AlSb (F-43m) with Si on 3.12% of the Al sites (5.4×10²⁰ cm⁻³) (periodic array of neutral dopants, at the undoped r2SCAN+rVV10 lattice, no spin-orbit coupling) was studied in HSE06 on r2SCAN geometries (remark: not checked against measurements), where its energy separation of the L valley from the lowest conduction band minimum in the undoped crystal equals 0.191 eV and its conduction valley offset ΔEΓ from the band edge (undoped host) equals 0.527 eV.
Within LAK on r2SCAN geometries, Hf-substituted GaAs (F-43m, 1.56% Hf occupancy on the Ga site, 3.4×10²⁰ cm⁻³) (periodic array of neutral dopants, at the undoped r2SCAN lattice, no spin-orbit coupling) (remark: not checked against measurements) is found to have an energy separation of the L valley from the lowest conduction band minimum in the undoped crystal of 0.271 eV and a change in L-valley energy upon doping, measured from the conduction band edge of -0.012 eV.